DFT results

Compound & System & Functional & Result \\
\hline
rock salt GaN with Er on 41.7% of the cation sites & stress-free, one quasi-random Ga28Er20N48 cell & r2SCAN+rVV10 & mean Bader charge on Ga atoms 1.60 e; mean Bader charge on Er atoms 1.95 e; mean Bader charge on N atoms -1.75 e \\
layered hexagonal GaN alloyed with Mg and Nb (25% and 12.5% of the cation sublattice, respectively), flat layers imposed & cell and ions relaxed to zero stress, single Ga30Mg12Nb6N48 SQS cell & r2SCAN+rVV10 & mean Bader charge on Ga atoms 1.69 e; mean Bader charge on Nb atoms 2.39 e; mean Bader charge on Mg atoms 1.71 e; mean Bader charge on N atoms -1.78 e \\
Mg and W co-doped wurtzite GaN (37.5% and 12.5% of cation sites, respectively) & cell and ions relaxed to zero stress, single Ga24Mg18W6N48 SQS cell & r2SCAN+rVV10 & mean Bader charge on Ga atoms 1.64 e; mean Bader charge on Mg atoms 1.70 e; mean Bader charge on W atoms 2.46 e; mean Bader charge on N atoms -1.76 e \\
B-substituted wurtzite GaN (12.5% cation-site substitution) & cell and ions relaxed to zero stress, single Ga42B6N48 SQS cell & r2SCAN+rVV10 & mean Bader charge on Ga atoms 1.66 e; mean Bader charge on B atoms 2.19 e; mean Bader charge on N atoms -1.73 e \\
wurtzite GaN with Mg on 8.33% of the cation sites and Si on 8.33% of the cation sites & (0001) film at 0% biaxial strain, one quasi-random Ga40Mg4Si4N48 cell & r2SCAN+rVV10 & mean Bader charge on Ga atoms 1.66 e; mean Bader charge on Mg atoms 1.70 e; mean Bader charge on Si atoms 3.13 e; mean Bader charge on N atoms -1.79 e \\
rock-salt Ga0.75Sc0.25N doped with 12.5 at.% B (cation basis) & cell and ions relaxed to zero stress, single Ga30Sc12B6N48 SQS cell & r2SCAN+rVV10 & mean Bader charge on Ga atoms 1.70 e; mean Bader charge on Sc atoms 1.93 e; mean Bader charge on B atoms 2.24 e; mean Bader charge on N atoms -1.82 e \\
zincblende GaN with 4.17% Y cation substitution & cell and ions relaxed to zero stress, single Ga46Y2N48 SQS cell & r2SCAN+rVV10 & mean Bader charge on Ga atoms 1.65 e; mean Bader charge on Y atoms 1.99 e; mean Bader charge on N atoms -1.66 e \\
Sr and Ge co-doped wurtzite GaN (8.33% and 8.33% of cation sites, respectively) & cell and ions relaxed to zero stress, single Ga40Sr4Ge4N48 SQS cell & r2SCAN+rVV10 & mean Bader charge on Ga atoms 1.65 e; mean Bader charge on Sr atoms 1.44 e; mean Bader charge on Ge atoms 2.04 e; mean Bader charge on N atoms -1.66 e \\
wurtzite GaN with 4.17% of the anions replaced by P & variable-cell relaxation to zero stress, Ga48P2N46 supercell & r2SCAN+rVV10 & mean Bader charge on Ga atoms 1.64 e; mean Bader charge on N atoms -1.66 e; mean Bader charge on P atoms -1.14 e \\
Mg+Si co-substituted rocksalt GaN (cation-site fractions: 12.5% Mg, 12.5% Si) & cell and ions relaxed to zero stress, single Ga36Mg6Si6N48 SQS cell & r2SCAN+rVV10 & mean Bader charge on Ga atoms 1.75 e; mean Bader charge on Si atoms 3.10 e; mean Bader charge on Mg atoms 1.72 e; mean Bader charge on N atoms -1.92 e \\
polar orthorhombic (Pca21) Hf0.5Zr0.5O2 with Ga on 6.25% of the cation sites and compensating vacancies on 1.56% of the O sites & film orientation (001), -2% biaxial strain, Hf15Zr15Ga2O63 simulation cell, one quasi-random structure & r2SCAN+rVV10 & mean Bader charge on Ga atoms 2.02 e; mean Bader charge on Hf atoms 2.72 e; mean Bader charge on Zr atoms 2.68 e; mean Bader charge on O atoms -1.35 e \\
Dy-substituted wurtzite GaN (4.17% cation-site substitution) & cell and ions relaxed to zero stress, single Ga46Dy2N48 SQS cell & r2SCAN+rVV10 & mean Bader charge on Ga atoms 1.66 e; mean Bader charge on Dy atoms 1.91 e; mean Bader charge on N atoms -1.67 e \\